Calculated properties

| formula | space group | system | theory | result |
|---|---|---|---|---|
| intermetallic TaNbVW | - | (110) slab, about 11 Å thick, with titanium in place of the outermost niobium | r2SCAN | computed band gap 0.0 eV |
| Ca5Bi3O12 (calcium bismuth oxide) | P-62m | neutral interstitial bismuth, 40 atoms per supercell | r2SCAN+D3(BJ)+SOC | density of states within about 0.4 eV of the Fermi level 0.149 states/eV per atom |